DFT results

[PBE] rutile vanadium(IV) oxide: mean density of states in a window of roughly ±0.4 eV centred on EF = 0.494 states/eV per atom, spin polarization ratio near the Fermi energy = 88.56 %, maximum spin magnetic moment on a single atom = 1.181 Bohr magnetons
[RPBE+D3] In2SeS (space group R3m), sheet, 2 layers: calculated direct band gap = 1.307 eV